Computed values

r2SCAN gives the O interstitial complexed with the O interstitial in beta-silicon nitride (net magnetization 0 μB (q = -2), 1 μB (q = -3), metastable geometry for q = -2) (remark: a lower electronic state was found; one charge is never the lowest (negative U); the pair isn't bound at some charges; from an extrapolated curve; such values missed their lab check) a relaxation energy in charge state -3, from the equilibrium geometry of charge state -2 of 3.71 eV and a Huang-Rhys parameter for charge state -3, from the relaxed geometry of charge state -2 of 92.
LAK + Landauer transport gives F at the (114)[1-10] Σ9 STGB of fcc Cu (sitting substitutionally on Cu positions, solute excess counted as 0.92 solute atoms per nm²) (remark: the same calculation in r2SCAN missed its lab check on pure metals' clean boundaries; a lower structure may exist; may not be converged) an excess specific resistance relative to the clean boundary of 0.056 fΩ m², a specific resistance of 0.178 fΩ m², an average electron reflection coefficient of 16.8 % and a Landauer G/A of 0.9399 ×10¹⁵ S/m².
HSE06 predicts that an In dopant on a Hf site complexed with an In dopant on a Hf site in m-hafnium oxide (charge -1, spin 1/2, about C1 symmetry, nucleus: O with 2 Hf at 2.01 to 2.04 Å and 1 In at 2.22 Å, 2.74 Å from the atom with the most spin) (remark: this charge is never the stable one) has a smallest-magnitude principal value of the ¹⁷O hyperfine tensor of 1.33 MHz, a ¹⁷O A-tensor eigenvalue of intermediate magnitude of 1.38 MHz, a ¹⁷O principal hyperfine coupling constant (largest in magnitude) of -17.6 MHz and a core-polarization contribution to the ¹⁷O isotropic hyperfine coupling constant of 5.04 MHz.
r2SCAN on HSE06 geometries predicts that an Al dopant on an In site complexed with an Al dopant on an In site in bixbyite indium oxide (charge +1, spin 1/2, on the In site with 6 O at a mean 2.18 Å and the In site with 6 O at a mean 2.19 Å, about C1 symmetry, nucleus: O with 1 Al at 1.88 Å and 2 In at 2.32 to 2.34 Å, with the most spin) has a C<sub>Q</sub>(¹⁷O) of -10.8 MHz and a spin-up minus spin-down electron count in the atom's Voronoi cell of 0.650 electrons.
r2SCAN predicts that Ti on Rh's site in RhAl (space group Pm-3m) has a Bader charge on Ti of 0.86 e, a local magnetic moment on Ti of 1.32 μ_B, a V<sub>rel</sub> of 5.4 Å³, a minimum Ti-Al distance of 2.64 angstrom and a minimum Ti-Rh distance of 2.98 angstrom.
rev-vdW-DF2 gives the W_Hf–V_S complex in free-standing monolayer 1T-HfS<sub>2</sub> (remark: depends on the cell's size; a lower bound, as the guest's own compounds aren't counted; not checked against measurements) a defect formation energy in the neutral charge state, Hf-rich limit, bulk bcc W as the W reservoir of 4.54 eV and a defect formation energy in the neutral charge state, S-rich limit, bulk bcc W as the W reservoir of 2.18 eV.
PBEsol on r2SCAN geometries gives a Na dopant on a Ta site in tantalum carbide (space group Fm-3m) (chemical-potential range limited by precipitation of the pure elements or by vacancies forming spontaneously, without other compounds as competing phases) (remark: not checked against measurements) a Na impurity formation energy in the Ta-rich limit, referenced to bulk Na of 2.53 eV and a Na impurity formation energy in the C-rich limit, referenced to bulk Na of 2.10 eV.
ωB97M-V/SMD//B3LYP-D4 predicts that the intermediate in the aqueous cleavage of the Si-O bond of Si(OH)2-O in the ring Si(OH)2O(SiH2O)4 (a cluster model of SiO2) by water (helped by NH3) (3 further explicit waters, etchant at 1 mol/L, associative path; at this point: adduct) has a Wiberg bond order (WBO) of the silicon–oxygen bond to the leaving group of 0.50, an intrinsic atomic orbital partial charge on the central silicon atom of 1.85 e and a leaving O atom charge (IAO) of -1.01 e.